DFT results

r2SCAN meta-GGA run on Cr₂MnAg₂S₆ (space group C2/m, #12) finished: first moment of the normalized silver partial phonon density of states = 78 cm^-1, first moment of the normalized manganese partial phonon density of states = 237 cm^-1, first moment of the normalized chromium partial phonon density of states = 239 cm^-1, first moment of the normalized sulfur partial phonon density of states = 271 cm^-1
r2SCAN meta-GGA run on Ru₂NdBa₃O₉ (space group P6₃/m, #176) finished: vibrational Helmholtz energy A_vib at 50 K = 53 meV atom⁻¹, vibrational Helmholtz energy A_vib at 100 K = 50 meV atom⁻¹, vibrational Helmholtz energy A_vib at 200 K = 36 meV atom⁻¹, vibrational Helmholtz energy A_vib at 298 K = 13 meV atom⁻¹, vibrational Helmholtz energy A_vib at 600 K = -95 meV atom⁻¹, vibrational Helmholtz energy A_vib at 1000 K = -295 meV atom⁻¹
r2SCAN+rVV10 run on EuAl2Cl8 (space group P2/c) finished: formation energy per atom = -2.13 eV atom⁻¹
r2SCAN meta-GGA run on Pb₂As₂O₅ (space group P2₁/c, #14), at T = 300 K finished: median mean free path of heat-carrying phonons = 33 nm, median group speed of heat-conducting phonon modes = 1.6 km s⁻¹, median relaxation time τ of the heat carriers = 19 ps
r2SCAN+U run on FeNiLaCaO₆ (space group Pc, #7) (remark: may be too low, without LO-TO splitting) finished: frequency of the highest phonon mode = 588 cm^-1
HSE06 + SOC run on AuLaBaTeSe₂ (space group Cmcm, #63), n-type carriers finished: (S²σ/τ)_max at T = 300 K = 6.4 ×10¹⁰ W/(m K² s), (S²σ/τ)_max at T = 600 K = 16 ×10¹⁰ W/(m K² s), (S²σ/τ)_max at T = 900 K = 26 ×10¹⁰ W/(m K² s)
r2SCAN meta-GGA run on Be₂₂Tc (space group Fd3̄m, #227) finished: mean on-site force constant Φ_ii of Tc = 287 N/m, mean on-site force constant Φ_ii of Be = 150 N/m
r2SCAN+U and HSE06 run on TiAlO₃ (space group P1, #1) (remark: signs depend on the cell's orientation) finished: piezoelectric coefficient d21 = -0.7 pC/N, piezoelectric coefficient d22 = -0.7 pC/N, piezoelectric coefficient d23 = 1.0 pC/N, piezoelectric coefficient d24 = 2.4 pC/N, piezoelectric coefficient d25 = -1.3 pC/N, piezoelectric coefficient d26 = -0.2 pC/N
HSE06 + SOC run on La2Ag2Ti3O10 (space group I4/mmm), holes finished: 600 K Seebeck coefficient when doped to 1e+18 carriers per cubic centimeter = 875 μV K⁻¹, 600 K Seebeck coefficient when doped to 1e+19 carriers per cubic centimeter = 676 μV K⁻¹, 600 K Seebeck coefficient when doped to 1e+20 carriers per cubic centimeter = 478 μV K⁻¹, 600 K Seebeck coefficient when doped to 1e+21 carriers per cubic centimeter = 278 μV K⁻¹
r2SCAN+U run on MgMn₂B₂O₆ (space group R3̄, #148), at T = 600 K finished: median mean free path of heat-carrying phonons = 6.5 nm, median group speed of heat-conducting phonon modes = 4.0 km s⁻¹, median relaxation time τ of the heat carriers = 1.4 ps
r2SCAN meta-GGA run on Y₃RbF₁₀ (space group Fm3̄m, #225) finished: frequency of the highest phonon mode = 543 cm^-1, highest LO phonon frequency at Γ = 543 cm^-1, average phonon wavenumber = 251 cm^-1, Debye temperature θ_D from the average phonon frequency = 481 K, maximum phonon gap = 54 cm^-1, zero-point energy = 46.6 meV atom⁻¹
r2SCAN meta-GGA run on CsLiSO₃·2H₂O (space group Cm, #8) (remark: signs depend on the cell's orientation) finished: SHG coefficient d11 = -1.20 pm/V, SHG coefficient d12 = 0.93 pm/V, SHG coefficient d32 = 0.61 pm/V, SHG coefficient d31 = -0.44 pm/V, SHG coefficient d13 = -0.10 pm/V, SHG coefficient d33 = 0.02 pm/V
r2SCAN meta-GGA run on Na3MoN3 (space group Cc) finished: V/N = 15.0 Å3/atom
r2SCAN and r2SCAN+rVV10 run on barium hydride bromide (BaHBr) (space group P4/nmm, #129) finished: electronic dielectric constant = 3.72, lattice contribution to the static dielectric constant = 4.75, refractive index (RI) = 1.93, refractive index anisotropy (Δn) = 0.009, R (below E_g) = 0.101, α_e = 8.49 Å³ per formula unit
r2SCAN meta-GGA run on MgBi₂S₄ (space group C2/m, #12) finished: V/N = 24.4 Å3/atom
HSE06 hybrid DFT run on terbium vanadate (TbVO₄) (space group I4₁/amd, #141), holes in the valence band finished: (S²σ/τ)_max at T = 300 K = 17 ×10¹⁰ W/(m K² s), (S²σ/τ)_max at T = 600 K = 44 ×10¹⁰ W/(m K² s), (S²σ/τ)_max at T = 900 K = 60 ×10¹⁰ W/(m K² s)
r2SCAN meta-GGA run on PdLa₂O₂ (space group I4/mmm, #139) finished: highest polar LO phonon frequency = 540 cm^-1
r2SCAN meta-GGA run on wurtzite indium nitride (space group P6₃mc, #186), In 3d XPS peak, reference: indium, in space group 139 finished: E_B measured from E_VBM = 442.74 eV, BE shift = -1.16 eV, initial-state component of the XPS chemical shift = -1.98 eV, final-state contribution to the CLS = 0.82 eV
r2SCAN meta-GGA run on AlMnYS₄ (space group Imma, #74), at T = 300 K finished: frequency below which phonons contribute 50% of κ_L in 100 nm grains = 59 cm^-1, frequency below which phonons contribute 90% of κ_L in 100 nm grains = 215 cm^-1
r2SCAN meta-GGA run on Ti₂Mg₂CaO₇ (space group Cmc2₁, #36) finished: frequency of the highest phonon mode = 792 cm^-1, highest LO phonon frequency at Γ = 792 cm^-1, average phonon wavenumber = 372 cm^-1, Debye temperature θ_D from the average phonon frequency = 713 K, maximum phonon gap = 0 cm^-1, zero-point energy = 69.1 meV atom⁻¹
r2SCAN+rVV10 run on Bi₁₀Te₃ (space group R3̄m, #166) finished: average phonon wavenumber = 76 cm^-1, Debye temperature θ_D from the average phonon frequency = 145 K, maximum phonon gap = 0 cm^-1, zero-point energy = 14.1 meV atom⁻¹, gravimetric heat capacity at constant volume (298 K) = 0.129 kJ/(kg K)
r2SCAN+U run on Sc₂CoO₄ (space group Fd3̄m, #227), at T = 600 K finished: median mean free path of heat-carrying phonons = 46 nm, median group speed of heat-conducting phonon modes = 3.9 km s⁻¹, median relaxation time τ of the heat carriers = 11 ps
HSE06 hybrid DFT run on dysprosium aluminate perovskite, n-type carriers finished: 600 K Seebeck coefficient when doped to 1e+18 carriers per cubic centimeter = -681 μV K⁻¹, 600 K Seebeck coefficient when doped to 1e+19 carriers per cubic centimeter = -483 μV K⁻¹, 600 K Seebeck coefficient when doped to 1e+20 carriers per cubic centimeter = -286 μV K⁻¹, 600 K Seebeck coefficient when doped to 1e+21 carriers per cubic centimeter = -106 μV K⁻¹
r2SCAN + SOC run on RbNa2BO3 (space group Pmmn), holes finished: 600 K Seebeck coefficient when doped to 1e+18 carriers per cubic centimeter = 752 μV K⁻¹, 600 K Seebeck coefficient when doped to 1e+19 carriers per cubic centimeter = 554 μV K⁻¹, 600 K Seebeck coefficient when doped to 1e+20 carriers per cubic centimeter = 357 μV K⁻¹, 600 K Seebeck coefficient when doped to 1e+21 carriers per cubic centimeter = 172 μV K⁻¹